r²SCAN-D4//PBE0-D3(BJ) gives the gas-phase reaction Ba(NEt2)2 → BaH(NEt2) + EtN=CHMe (remark: not checked against measurements) a reaction enthalpy at 298 K of 160.2 kJ mol⁻¹. ωB97M-V//PBE0-D3(BJ) predicts that the gas-phase reaction SiH3(iBu) → SiH2 + isobutane has a reaction enthalpy at 298 K of 216.1 kJ mol⁻¹, a G(products) − G(reactants) at 298 K and 1 bar of 174 kJ mol⁻¹, a G(products) − G(reactants) at 500 K and 1 bar of 144 kJ mol⁻¹ and a G(products) − G(reactants) at 700 K and 1 bar of 116 kJ mol⁻¹.